Calculated properties

Task: estimate the ωB97M(2)//PBE0-D3(BJ) result for the gas-phase reaction TeH(OH) → Te + H2O (remark: not checked against measurements; spin-orbit coupling is treated only roughly).
Answer: molar enthalpy of reaction, Δ_rH_m, at 298 K 36.0 kJ mol⁻¹

Task: estimate the PBE0-D3(BJ)//ωB97X-D3(BJ) result for the gas-phase reaction Hf(CH3)2Cp2 + B(OH)(OSiH3)2 → Hf(OB(OSiH3)2)(CH3)2Cp + CpH (second reactant: a molecular model of boron's hydroxyl; surface modeled: silica) (remark: not checked against measurements).
Answer: H(products) − H(reactants) at 298 K 8.9 kJ mol⁻¹